DFT results

Q: What does r2SCAN on HSE06 geometries give for interstitial Hf in elemental silicon-I (charge 0, spin 1, about C3v symmetry, nucleus: Si with 4 Si at 2.31 to 2.36 Å, 4.83 Å from the atom with the most spin, mean of 3 alike) (remark: the ground state is unsure; sensitive to the k-mesh; the isotropic part lacks core polarization)?
A: The Si-29 contact hyperfine constant is -13.7 MHz and the ²⁹Si dipolar hyperfine coupling T (A∥ = a_iso + 2T) is -0.44 MHz.